GGA-PBEsol predicts that Rh-site Y impurity at the 60° dislocation (b = 1/2⟨110⟩) in rhodium (Fm-3m) (b = 1/2⟨110⟩, line direction ⟨110⟩, slip plane (111), defect spacing of 8.0 Å along the line) has a d_NN(Y) in the bulk of 2.7 Å and a q_Löwdin(Y), bulk of -0.18 e.